Simulation summary

With r²SCAN+rVV10, we obtain for Te-substituted ZrO2 (monoclinic, P21/c) with a Te cation fraction of 12.5% (zero stress, one Zr28Te4O64 special quasirandom structure (SQS)) a mean static permittivity (at fixed strain) of 23.8, a lowest principal static permittivity (at fixed strain) of 19.3, a middle principal static permittivity (at fixed strain) of 24.5 and a highest principal static permittivity (at fixed strain) of 27.5.